Computed values

When amorphous Si51B31Al18 oxide is calculated with r2SCAN+rVV10 (remark: a learned potential made the glass), the average Born effective charge of Al is 2.68 e, the average Born effective charge of B is 2.18 e, the average Born effective charge of O is -1.58 e and the average Born effective charge of Si is 3.18 e.
We ran r2SCAN+rVV10 on amorphous Si64Al27Ca9 oxynitride with 23% N (remark: a learned potential made the glass) and found that its average Born effective charge of Al is 2.71 e, its average Born effective charge of Ca is 2.38 e, its average Born effective charge of N is -2.08 e, its average Born effective charge of O is -1.79 e and its average Born effective charge of Si is 3.14 e.
We ran r2SCAN+rVV10 on a-Hf₀.₈₅Y₀.₁₅O₁.₉₂₅ (remark: a learned potential made the glass) and found that its average Born effective charge of Hf is 4.96 e, its average Born effective charge of O is -2.50 e and its average Born effective charge of Y is 3.98 e.
We ran r2SCAN+rVV10 on a-SiBMgAlOxNy (Si:B:Mg:Al = 50:22:18:10, O:N = 80:20) (remark: a learned potential made the glass) and found that its average Born effective charge of Al is 2.75 e, its average Born effective charge of B is 1.99 e, its average Born effective charge of Mg is 2.06 e, its average Born effective charge of N is -1.99 e, its average Born effective charge of O is -1.72 e and its average Born effective charge of Si is 3.14 e.
When a-HfSiZrOxNy (Hf:Si:Zr = 72:19:9, O:N = 50:50) is calculated with r2SCAN+rVV10 (remark: a learned potential made the glass), the average Born effective charge of Hf is 4.84 e, the average Born effective charge of N is -3.12 e, the average Born effective charge of O is -2.59 e, the average Born effective charge of Si is 3.42 e and the average Born effective charge of Zr is 4.94 e.
We ran r2SCAN+rVV10 on a-La₀.₅₂Al₀.₄₈O₁.₅ (remark: a learned potential made the glass) and found that its average Born effective charge of Al is 2.66 e, its average Born effective charge of La is 3.98 e and its average Born effective charge of O is -2.23 e.
We ran r2SCAN+rVV10 on amorphous Zr60La40 oxide (remark: a learned potential made the glass) and found that its average Born effective charge of La is 4.24 e, its average Born effective charge of O is -2.62 e and its average Born effective charge of Zr is 5.02 e.
When amorphous As27Ge21Si18Se34 is calculated with r2SCAN+rVV10 (remark: a learned potential made the glass), the average Born effective charge of As is -0.50 e, the average Born effective charge of Ge is 1.69 e, the average Born effective charge of Se is -1.69 e and the average Born effective charge of Si is 2.01 e.
When amorphous Si52Al48 oxynitride with 20% N is calculated with r2SCAN+rVV10 (remark: a learned potential made the glass), the average Born effective charge of Al is 2.74 e, the average Born effective charge of N is -2.09 e, the average Born effective charge of O is -1.79 e and the average Born effective charge of Si is 3.14 e.
When a-Sn₀.₆₂Al₀.₃₈O₁.₈₁ is calculated with r2SCAN+rVV10 (remark: a learned potential made the glass), the average Born effective charge of Al is 2.96 e, the average Born effective charge of O is -2.01 e and the average Born effective charge of Sn is 4.08 e.
When a-SiLaAlOxNy (Si:La:Al = 61:34:5, O:N = 81:19) is calculated with r2SCAN+rVV10 (remark: a learned potential made the glass), the average Born effective charge of Al is 2.76 e, the average Born effective charge of La is 4.01 e, the average Born effective charge of N is -2.37 e, the average Born effective charge of O is -2.03 e and the average Born effective charge of Si is 3.19 e.
We ran r2SCAN+rVV10 on a-B-N-H-Si (25 at.% N, 23 at.% H and 23 at.% Si, balance B, ρ = 1.845 g/cm³) (remark: a learned potential made the glass) and found that its average Born effective charge of B is 1.60 e, its average Born effective charge of H is -0.42 e, its average Born effective charge of N is -2.29 e and its average Born effective charge of Si is 0.86 e.
We ran r2SCAN+rVV10 on a-Al₀.₃₅Si₀.₃₅K₀.₂₅Sr₀.₀₅O₁.₄ (remark: a learned potential made the glass; the cells have voids) and found that its average Born effective charge of Al is 2.52 e, its average Born effective charge of K is 1.18 e, its average Born effective charge of O is -1.66 e, its average Born effective charge of Si is 2.97 e and its average Born effective charge of Sr is 2.35 e.
When a-La–Hf–O (18.2 at.% La, 18.2 at.% Hf and 63.6 at.% O) is calculated with r2SCAN+rVV10 (remark: a learned potential made the glass), the average Born effective charge of Hf is 4.79 e, the average Born effective charge of La is 4.18 e and the average Born effective charge of O is -2.57 e.
We ran r2SCAN+rVV10 on a-Si₀.₁₅As₀.₀₆Se₀.₇₉ (remark: a learned potential made the glass) and found that its average Born effective charge of As is 1.66 e, its average Born effective charge of Se is -0.55 e and its average Born effective charge of Si is 2.27 e.
We ran r2SCAN+rVV10 on a-Si₀.₂₃Te₀.₅₁Se₀.₂₆ (remark: a learned potential made the glass) and found that its average Born effective charge of Se is -1.41 e, its average Born effective charge of Si is 2.26 e and its average Born effective charge of Te is -0.29 e.